Calculated properties

At the PBE0-D3(BJ) on r²SCAN+rVV10 geometries level, the reaction Ge-Se + H2O → Ge-OH + H-Se of one molecule with one Ge-Se bond in GeSe2 glass (at one 2.4 Å bond picked as typical, with the attacked Ge bonded to 4 Se, and the leaving Se to 2 Ge at an angle of 101° to the bond) (remark: a learned potential made the glass; the highest of 2 saddles) shows a calculated band gap E_g at Γ for the transition structure of 2.19 eV.
According to harmonic transition-state theory on RPBE//rev-vdW-DF2, the reaction H2* → 2 H* on Mo(110) precovered with 12.5 CO per nm² (1.12 nm² cell) (remark: getting through the layer probably has a higher barrier) has a lg(k_rev/s⁻¹) at 300 °C, site-normalised, unit coverages of 1.0.
According to PBEsol ΔSCF on r²SCAN+rVV10 geometries, a C atom (in CH3; bonded to 3 H, and to Ge of the surface; one of 2 alike) of the adsorbed product of the step AlMe2* → AlMe* + Me* (earlier: AlMe3 monomer dissociates at its bond to Me) on clean (100) surface of germanium with p(2×2) ordering of buckled dimers (coverage 0.78 per nm²) (remark: its lab check passed, but had no case like this; the product may have lower forms) has a C 1s core ionization energy (relative to the vacuum level of the surface with no adsorbate, calibrated using one experimental peak) of 288.61 eV.
At the r²SCAN ΔSCF on r²SCAN+rVV10 geometries level, a Ta atom (in Cl4Ta; bonded to 4 Cl, and to 2 O of the surface) of the adsorbed product of the step O-H* + TaCl5 → O-TaCl4* + HCl on a-HfO2 functionalized with OH at 6.7 groups/nm² (coverage 0.84 per nm²) (remark: its lab check passed, but had no case like this; one small patch, and a learned potential made the glass; its calibration, in a metal, may not carry over; the product may have lower forms; less sure for a transition metal in a compound) shows a Ta 4f7/2 core ionization energy (relative to the vacuum level of the surface with no adsorbate, calibrated using one experimental peak) of 31.20 eV.
According to a mean-field microkinetic model on r²SCAN+rVV10//rev-vdW-DF2 (worse than guessing on published processes), MoI4/SiH4/H2 thermal ALD of Mo5Si3 (dosed in that order) on Si-terminated Mo5Si3(110) (doses: 10 Pa for 2 s then 100 Pa for 10 s then 100 Pa for 10 s, with 5 s purges) (remark: this model missed its lab check; growth from the precursor alone may be false; some by-products' volatility is assumed; no growth of Mo5Si3; that may be false, as this functional puts deposition too far uphill) has a net growth per cycle (GPC) of Mo at 400 °C of 0.011 atoms/nm² and a net growth per cycle (GPC) of Si at 400 °C of 0.022 atoms/nm².
According to PBE0-D3(BJ) on r²SCAN+rVV10 geometries, the reaction Si-O + HCl → Si-Cl + H-O of one molecule with one Si-O bond in amorphous SiO_x (x = 1.5) in a supercell of composition Si44O66 (at one 1.63 Å bond picked as typical, with the attacked Si bonded to 3 O and 1 Si, and the leaving O to 2 Si at an angle of 146° to the bond) (remark: not checked against measurements; the glass is a bond-switching model) has an initial-state energy (molecule next to the bond) referenced to the free gas and the bare glass of 0.19 eV.
At the r²SCAN+rVV10 on rescaled rev-vdW-DF2 geometries level, Rh in place of one Al atom 4.9 Å below the Al/Sc-terminated Al3Sc(111) surface (remark: the same calculation in rev-vdW-DF2 missed its lab check on pure metals) shows an E_sub (Rh replacing Al, solid Rh and Al as references) of -0.93 eV.
According to r²SCAN, a Ga atom (bonded to 5 O; 3.38 Å from the defect) at an O vacancy holding one H (charge +1; as H on metal; the missing O was bonded to 2 In and 2 Ga; nearest metals Ga at 1.8 Å, Ga at 2.6 Å, In at 2.7 Å, Ga at 3.5 Å and Ga at 3.5 Å) in amorphous oxide of In and Ga in the atomic ratio 2:1 (remark: not checked against measurements; a learned potential made the glass; includes a lasting rearrangement of the glass; without the cell's charged background, about 0.2 eV higher per unit of positive charge; with the core hole its sign may differ) has an initial-state contribution to the Ga 1s binding energy shift from the average over Ga atoms in the defect-free film of -0.12 eV and a defect-induced initial-state shift in the Ga 1s binding energy of the same atom of -0.04 eV.
At the HISS level, an O vacancy with added H and F near the interface of SiO2 on Si(001) (model 2) (0.8 Å into the Si from interface 1) (remark: one site in one model; not checked against measurements) shows an E_b relative to isolated H and F atoms (positive if bound), charge state q = 0 before and after binding of 6.80 eV, a binding energy (positive if bound) relative to a free H atom and a free F atom (Fermi level at the VBM of Si) of 6.80 eV, a binding energy (positive if bound) relative to a free H atom and a free F atom (Fermi level at mid-gap of Si) of 6.80 eV and a binding energy (positive if bound) relative to a free H atom and a free F atom (Fermi level at the CBM of Si) of 6.80 eV.
According to HISS, N on O's site next to a vacancy of O in beta-Ga2O3 in C2/m (on the O site with 3 Ga neighbours at a mean 1.91 Å and the O site with 4 Ga neighbours at a mean 2.01 Å, net spin 0 μB at charge +1 and 1 μB at charge 0, in a metastable form at charge +1) (remark: one charge is never the lowest (negative U); this method missed its lab check) has a (+/0) thermodynamic transition level above the valence band edge of 4.20 eV and a (+/0) thermodynamic transition level below the conduction band edge of 1.19 eV.
At the r²SCAN ΔSCF on r²SCAN+rVV10 geometries level, a surface Al atom (bonded to 4 O, and to N of the adsorbate; 1.8 Å below the adsorbate-free surface's top heavy atom) beside intact adsorbed Hf(NEtMe)4 on a-Al2O3 functionalized with OH at 7.2 groups/nm² (coverage 0.45 per nm²) (remark: its lab check passed, but had no case like this; one small patch, and a learned potential made the glass; the surface is metastable, as it has a lower form; at best metastable, as a reacted form is lower) shows an Al 2p3/2 relative binding energy (substrate line set to zero) of 0.22 eV, an Al 2p3/2 core-level shift excluding final-state screening, relative to the same line of the substrate of 0.33 eV and a relaxation contribution to the Al 2p3/2 chemical shift with respect to the substrate peak of -0.11 eV.
According to HSE, interstitial Zn near the a-SiO2/a-InGaZnO4 interface in structure model 2 (0.0 Å into the amorphous InGaZnO4 from interface 1, bonded to 4 O at charge +2) (remark: one site in one model; shallow levels aren't counted; includes a wider rearrangement of the stack; the defect moves or rebonds away from this site) has a Fermi-level-independent charge state in the band gap of amorphous InGaZnO4 of 2 e.